Crystal & Symmetry & Case & Functional & Remark & ¹⁷O isotropic hyperfine coupling constant [MHz] & Anisotropic part b of the ¹⁷O hyperfine interaction (A∥ = a$_{iso}$ + 2b) [MHz] & e²qQ/h for ¹⁷O [MHz] & Site spin magnetisation (Voronoi-cell integration) [electrons] \\
\hline
monoclinic HfO2 & P21/c & S on O's site, charge +3, spin 1/2, on the O site with 3 Hf at a mean 2.08 Å, about C1 symmetry, nucleus: O with 1 S at 1.70 Å and 3 Hf at 2.21 to 2.33 Å, 1.7 Å from the atom with the most spin & PBEsol on HSE06 geometries & this charge is never the stable one & -18.8 & -22.1 & -6.60 & 0.132 \\
alpha-quartz SiO2 & P3221 & B on Si's site next to Ga on Si's site, charge -1, spin 1/2, about C1 symmetry, nucleus: O with 1 B at 1.44 Å and 1 Si at 1.60 Å, 2.31 Å from the atom with the most spin & DD-PBE0 on HSE06 geometries & - & -5.62 & -8.56 & -6.28 & 0.043 \\